Calculated properties

## bare W(110), reaction MoF6 → MoF6* (between the inhibitors) at a full inhibitor layer of ethanol (bound by EtOH → C2H5O* + ½ H2; 6.7 per nm²), 1.48 nm² cell, gas at 10 Pa
transition-state theory on optB88-vdW//r2SCAN+rVV10 results
remark: not checked against measurements; from a constrained structure, not a true saddle; the adsorbed precursor is ionized, so this holds only at about one per cell; the top may be a constrained point on the way into the layer; with estimated vibrations
log10 of the rate constant of the reaction from the adsorbed state in s⁻¹ (400 °C): 5.9

## amorphous Ta₂O₅ with 4.7 OH/nm² after O-H* + Mo(C₆H₆)₂ → O-Mo(C₆H₆)(C₆H₆·H)*, reaction Mo(C6H6)(C6H6·H)* + H2 → MoH(C6H6)* + C6H6·H2, surface cell area 1.27 nm²
ωB97M-V//r2SCAN+rVV10 results
remark: not checked against measurements; one patch of a glass that a learned potential made; the slab has a lower form
reaction energy (from the separated reactants to the adsorbed products): -0.50 eV
reaction energy (from the separated reactants to the separated products): 1.61 eV
reaction energy (from the separated reactants to the separated products, with the surface annealed): 1.25 eV
desorption energy of the gaseous product: 2.11 eV

## non-crystalline HfO₂ with 6.7 surface OH groups per square nanometer, reaction HfCl4 → HfCl3* + Cl* at a full inhibitor layer of HCOOH (bound by HCOOH + OH* → CHO2* + H2O; 6.7 per nm²), surface cell area 1.19 nm²
r2SCAN+rVV10 results
remark: not checked against measurements; one patch of a glass that a learned potential made; other bonds change too
reaction energy (from the separated reactants to the adsorbed products): 0.00 eV

## bare copper(111), reaction [C5H4N]* + HfCp2Me2 → Me* + [C5H4N]Hf(C5H5)2Me* (HfCp2Me2 = bis(cyclopentadienyl)dimethylhafnium) at a full inhibitor layer of pyridine (bound by pyridine → C5H4N* + ½ H2; 4.7 per nm²), lateral cell area 1.48 nm², under 10 Pa of gas
transition-state theory on rev-vdW-DF2//r2SCAN+rVV10 results
remark: not checked against measurements; from a constrained structure, not a true saddle; with estimated vibrations
log10 of the rate constant of the reaction from the adsorbed state in s⁻¹ (250 °C): -38.6

## wurtzite CoO(0001) with 5.7 bridging OH per nm² (a model of cobalt's native oxide), reaction MoCl5 → MoCl4* + Cl* at a full inhibitor layer of butylphosphonic acid (bound by BuPO3H2 → PC4H10O3* + H*; 2.8 per nm²), 1.40 nm² cell
HSE06-D3(BJ)//r2SCAN+rVV10 results
remark: not checked against measurements; from a constrained structure, not a true saddle
transition-state energy (relative to the separated reactants): -0.23 eV
activation barrier (from the adsorbed state): 1.17 eV
shift of the transition-state energy by the inhibitor (inhibited less uninhibited surface, each at its best site): 4.00 eV

## bare TiN(100), reaction RuCpEt(CO)2 → Ru(C5H5)Et(CO)* + CO* (RuCpEt(CO)2 = dicarbonyl(cyclopentadienyl)(ethyl)ruthenium) at a full inhibitor layer of acetic acid (bound by AcOH → C2H3O2* + ½ H2; 5.6 per nm²), 1.78 nm² cell
r2SCAN+rVV10 results
remark: not checked against measurements; an unconfirmed saddle
transition-state energy (relative to the separated reactants): 1.90 eV
activation barrier (from the adsorbed state): 2.37 eV
shift of the transition-state energy by the inhibitor (inhibited less uninhibited surface, each at its best site): 2.52 eV

## bare cobalt(0001), reaction Ru(EtCp)(dmpd) → C14H19Ru* + H* (by C-H scission; Ru(EtCp)(dmpd) = (2,4-dimethylpentadienyl)(ethylcyclopentadienyl)ruthenium), surface cell area 0.84 nm²
optB88-vdW//r2SCAN+rVV10 results
remark: r2SCAN+rVV10 missed its lab check on barriers; a lower, reacted state exists; crowded by its periodic images; the saddle may be that of another motion
activation barrier (from the adsorbed state): 0.56 eV

## Ru(0001), with a full layer of H in fcc hollows, reaction MoOCl4 → MoOCl3* + Cl*, 1.01 nm² cell, gas at 10 Pa
transition-state theory on rev-vdW-DF2//r2SCAN+rVV10 results
remark: this method missed its lab check on sticking probabilities; another reaction may be faster; the saddle may be that of another motion
log10 of the reverse rate constant in s⁻¹ (250 °C): 11.1

## amorphous Si3N4 with 4.3 F and 4.3 NH per nm², reaction F* + Hf(NEtMe)4 → NEtMe* + HfF(NEtMe)3 (Hf(NEtMe)4 = tetrakis(ethylmethylamido)hafnium), 1.16 nm² cell, gas at 10 Pa
transition-state theory on r2SCAN+rVV10 results
remark: this method missed its lab check on sticking probabilities; crowded by its periodic images; its edge-sharing tetrahedra may be unusually reactive; one patch of a glass that a learned potential made; the slab has a lower form; with estimated vibrations
log10 of the prefactor of the reaction from the adsorbed state in s⁻¹ (250 °C): 12.4
log10 of the rate constant of the reaction from the adsorbed state in s⁻¹ (250 °C): 3.0

## SiO₂(101) (α-cristobalite, NH₂ coverage 4.9 nm⁻²), reaction N-H* + RuCp2 → N-Ru(C5H5)* + CpH (RuCp2 = bis(cyclopentadienyl)ruthenium), lateral cell area 1.63 nm², under 10 Pa of gas
transition-state theory on optB88-vdW//r2SCAN+rVV10 results
remark: r2SCAN+rVV10 missed its lab check on sticking probabilities; a higher saddle may lie on the way; the slab has a lower form; the surface is metastable, as it has a lower form
Arrhenius activation energy of the reaction from the adsorbed state (250 °C): 2.25 eV
log10 of the rate constant of the reaction from the adsorbed state in s⁻¹ (250 °C): -9.5
log10 of the reverse rate constant in s⁻¹ (250 °C): 8.0
log10 of the reaction probability per collision (250 °C): -18.5

## amorphous Si2N2O with 1.7 NH2, 3.4 OH and 3.4 NH per nm², reaction N-H* + MoCl5 → N-MoCl4* + HCl, 1.18 nm² cell, gas at 10 Pa
transition-state theory on r2SCAN+rVV10 results
remark: this method missed its lab check on sticking probabilities; includes a surface proton's move; its edge-sharing tetrahedra may be unusually reactive; one patch of a glass that a learned potential made; the slab has a lower form; with estimated vibrations
Arrhenius activation energy of the reaction from the adsorbed state (250 °C): 0.83 eV
log10 of the prefactor of the reaction from the adsorbed state in s⁻¹ (250 °C): 12.8
log10 of the rate constant of the reaction from the adsorbed state in s⁻¹ (250 °C): 4.9

## Si(110) covered by a monolayer of hydrogen (one atom bound to each uppermost Si), reaction Si-H* + HfCp(NMe2)3 → Si-Hf(C5H5)(NMe2)2* + HNMe2 (HfCp(NMe2)3 = (cyclopentadienyl)tris(dimethylamido)hafnium), surface cell area 1.25 nm²
HSE06-D3(BJ)//r2SCAN+rVV10 results
remark: not checked against measurements
reaction energy (from the separated reactants to the separated products): -0.15 eV